Computed values

According to r2SCAN+rVV10, a 4-atom Pd cluster on bare β-Si3N4(0001) (lowest form found, unreacted with the surface) (remark: this method missed its lab check; a much lower form may have been missed; this method wrongly makes the bulk metal magnetic; the surface is metastable, as it has a lower form) has an E_f/atom, referenced to the bulk metal of 0.14 eV.